Simulation summary

Formula	Symmetry	Method	Shear modulus [GPa]	Young's modulus [GPa]
Sc3HO2S2	No. 156	r2SCAN+rVV10	83	207
MgNiFeRuO6	R3	DFT (r2SCAN)	87	225
CuCdO2	P2/c	r2SCAN+U	48	130
Cu2MoO5	No. 88	r2SCAN+U	36	97
BaLaV4As4	No. 123	DFT (r2SCAN)	40	101
VMoO5	No. 85	DFT (r2SCAN)	29	64
Cu4VSe4	No. 215	DFT (r2SCAN)	30	80
LiCa6Ni3O12	No. 148	DFT (r2SCAN)	69	177
LaPrAl2O6	No. 155	DFT (r2SCAN)	113	286
B1 CaS	-	DFT (r2SCAN)	43	105
Co3Ni	No. 194	DFT (r2SCAN)	114	293
TiMo4Re2Se8	No. 2	DFT (r2SCAN)	36	89